Computed values

We ran PBE on Nb4CN3 (Pm-3m) (remark: doubtful: the cell and its end members may not have kept one structure) and found that its energy of mixing from NbC and NbN in the Fm-3m structure is -1.619 meV/atom.